Compound; Symmetry; Case; Method; Kinetic energy fraction of the mode localised on the largest contributor of the 3 C neighbours at 1.77 Å from the defect B; 2nd largest fractional contribution to the mode kinetic energy among the 3 C neighbours 1.77 Å away from the B of the defect; Fraction of the mode's kinetic energy on a C atom 1.77 Å from the defect's B atom (3rd largest fraction among 3 such atoms); Fraction of the mode's kinetic energy on a C atom 1.79 Å from the defect's B atom
4H-carborundum; P63mc, no. 186; substitutional B impurity at the Si site, 4H polytype, charge -1, C3v symmetry, local vibrational mode: the highest of 3, mostly of atoms other than the defect's B, in a phonon gap; r²SCAN; 0.17; 0.16; 0.15; 0.14